Relaxed structures from a DFT study of the aqueous cleavage of the Si-O bond of Si(OH)3-OSi(OSiH3)3 (a cluster model of SiO2) by H3PO4; 3 further explicit waters

They can include metastable forms and fragments. Learned potentials proposed many of the starting structures.

The reactants' complex (21 H, 14 O, 1 P and 5 Si atoms, singlet), relaxed in B3LYP-D4 in a continuum of water:
41
pbc="F F F"
O 2.063 -1.769 2.367
Si 1.038 -0.84 1.507
O 1.747 0.619 1.291
O -0.383 -0.716 2.315
O 0.786 -1.442 0.022
Si 0.139 -1.479 -1.463
O -1.427 -1.829 -1.447
Si -2.93 -1.876 -0.777
O 0.932 -2.622 -2.298
Si 2.122 -3.761 -2.18
O 0.344 -0.052 -2.229
Si 1.603 0.884 -2.786
O 0.241 2.328 -0.076
P -1.284 2.107 0.272
O -2.059 2.836 -0.868
O -1.625 0.669 0.45
O -1.626 2.992 1.526
O 2.042 2.197 3.376
O -0.683 1.796 3.695
O -2.017 1.393 -3.007
H 1.774 -2.639 2.68
H 1.947 1.181 2.101
H -1.057 -0.278 1.728
H -3.587 -3.099 -1.299
H -3.714 -0.695 -1.198
H -2.848 -1.964 0.697
H 2.205 -4.454 -3.484
H 1.787 -4.731 -1.109
H 3.414 -3.105 -1.87
H 2.607 1.067 -1.716
H 2.23 0.201 -3.943
H 1.034 2.179 -3.208
H 0.868 1.711 0.404
H -2.084 2.3 -1.74
H -2.818 0.85 -3.077
H 1.103 2.159 3.67
H 2.559 1.839 4.114
H -1.194 1.845 4.518
H -0.645 0.847 3.451
H -1.296 0.762 -2.802
H -1.31 2.588 2.394

The products' complex (21 H, 14 O, 1 P and 5 Si atoms, singlet), relaxed in B3LYP-D4 in a continuum of water:
41
pbc="F F F"
O 2.078 0.801 3.462
Si 1.149 0.137 2.305
O -0.129 -0.571 3.032
O 2.097 -0.825 1.421
O 1.758 -0.322 -1.206
Si 0.331 -0.911 -1.725
O -0.721 0.287 -1.932
Si -2.075 0.978 -2.566
O 0.513 -1.77 -3.084
Si 1.411 -2.269 -4.372
O -0.24 -1.927 -0.571
Si 0.113 -3.459 -0.012
O 0.078 3.371 -0.059
P -0.433 2.472 1
O -0.593 3.244 2.356
O -1.819 1.838 0.644
O 0.547 1.271 1.256
O -2.083 -0.701 1.136
O 2.084 2.251 -1.57
O -1.512 1.711 4.264
H 1.66 1.217 4.231
H -0.907 -0.773 2.455
H 2.078 -0.688 0.438
H -3.264 0.545 -1.798
H -2.218 0.546 -3.978
H -1.927 2.447 -2.506
H 1.484 -3.748 -4.348
H 0.75 -1.817 -5.617
H 2.775 -1.694 -4.286
H -0.711 -4.441 -0.754
H 1.551 -3.739 -0.228
H -0.222 -3.49 1.426
H 1.936 0.664 -1.334
H -0.974 2.702 3.126
H -1.964 0.855 0.84
H -1.635 -1.198 0.418
H -2.979 -1.064 1.212
H 1.388 2.703 -1.033
H 2.927 2.601 -1.244
H -1.14 0.829 4.059
H -1.166 1.936 5.142

An intermediate (21 H, 14 O, 1 P and 5 Si atoms, singlet), relaxed in B3LYP-D4 in a continuum of water:
41
pbc="F F F"
O 1.571 2.15 0.14
Si 0.693 1.592 1.462
O 2.007 1.658 2.579
O -0.225 2.61 2.438
O 0.52 -0.074 1.573
Si 0.295 -1.332 0.605
O 1.046 -2.632 1.213
Si 1.943 -3.158 2.498
O 0.872 -1.05 -0.898
Si 2.393 -0.809 -1.538
O -1.299 -1.684 0.46
Si -2.154 -3.086 0.138
O -2.968 1.911 -0.887
P -2.261 1.748 0.42
O -2.592 2.962 1.376
O -2.793 0.491 1.235
O -0.745 1.622 0.279
O -0.944 -0.841 -3.057
O -1.474 1.676 -2.949
O 0.721 2.801 -2.324
H 2.496 2.346 0.344
H 2.65 0.942 2.483
H 0.195 2.837 3.28
H 1.104 -3.172 3.719
H 2.408 -4.526 2.182
H 3.102 -2.256 2.696
H 2.302 0.273 -2.539
H 2.828 -2.067 -2.188
H 3.33 -0.454 -0.449
H -1.576 -3.735 -1.06
H -3.551 -2.673 -0.103
H -2.066 -3.991 1.305
H -2.1 1.798 -2.146
H -1.827 3.058 2.01
H -2.342 -0.351 0.983
H -1.728 -1.408 -2.988
H -0.414 -1.018 -2.253
H -1.291 0.672 -3.018
H -0.574 2.128 -2.698
H 1.428 2.499 -2.916
H 1.019 2.543 -1.409

An intermediate (21 H, 14 O, 1 P and 5 Si atoms, singlet), relaxed in B3LYP-D4 in a continuum of water:
41
pbc="F F F"
O 2.742 0.452 2.022
Si 1.472 -0.317 1.28
O 2.359 -1.733 0.905
O 0.282 -1.201 2.067
O 1.168 0.177 -0.294
Si 0.501 -0.511 -1.605
O -0.147 0.649 -2.521
Si -1.477 1.543 -2.906
O 1.634 -1.258 -2.491
Si 3.008 -2.165 -2.506
O -0.638 -1.573 -1.161
Si -1.068 -3.15 -0.969
O -0.095 3.317 0.463
P -0.654 2.141 1.298
O -1.45 2.845 2.437
O -1.653 1.363 0.373
O 0.402 1.225 1.866
O -2.347 -0.706 1.802
O -2.944 1.189 3.709
O 2.036 2.781 -0.814
H 2.536 1.336 2.356
H 3.264 -1.577 0.605
H 0.484 -2.149 2.074
H -2.709 0.861 -2.45
H -1.506 1.676 -4.382
H -1.372 2.886 -2.298
H 2.724 -3.517 -1.971
H 3.459 -2.267 -3.913
H 4.059 -1.514 -1.689
H -2.536 -3.199 -0.786
H -0.679 -3.926 -2.171
H -0.395 -3.713 0.225
H -2.867 0.407 3.111
H -2.072 2.227 2.978
H -2.02 0.521 0.797
H -2.873 -1.467 1.512
H -1.416 -1.024 1.944
H 0.765 3.142 -0.084
H -3.883 1.435 3.698
H 1.944 1.806 -0.753
H 1.967 2.989 -1.759

An intermediate (21 H, 14 O, 1 P and 5 Si atoms, singlet), relaxed in B3LYP-D4 in a continuum of water:
41
pbc="F F F"
O -1.089 2.395 -1
Si 0.031 1.501 -0.173
O 1.453 1.115 -0.922
O -0.404 0.694 1.195
O -0.821 -0.049 -1.051
Si -1.184 -1.5 -0.312
O -2.452 -1.33 0.665
Si -3.15 -0.386 1.832
O 0.117 -2.095 0.433
Si 1.2 -1.916 1.669
O -1.594 -2.499 -1.515
Si -1.144 -3.764 -2.475
O 2.587 2.303 2.24
P 2.158 3.31 1.094
O 3.136 2.95 -0.1
O 2.281 4.733 1.479
O 0.728 2.901 0.646
O 1.795 -0.892 -2.683
O -0.759 -0.092 -3.647
O 0.479 1.544 3.664
H -0.989 3.351 -0.885
H 1.544 0.326 -1.518
H -0.144 1.062 2.067
H -3.359 0.992 1.337
H -2.34 -0.386 3.069
H -4.466 -1.006 2.116
H 0.502 -1.589 2.932
H 1.886 -3.222 1.81
H 2.194 -0.874 1.34
H -1.691 -5.021 -1.913
H 0.335 -3.841 -2.538
H -1.699 -3.529 -3.826
H 1.851 2.042 2.865
H 2.754 2.17 -0.595
H -0.862 -0.026 -2.062
H 0.964 -0.806 -3.192
H 1.778 -1.791 -2.321
H -0.76 0.776 -4.082
H -1.457 -0.605 -4.086
H 0.581 0.81 4.291
H 0.012 2.243 4.151
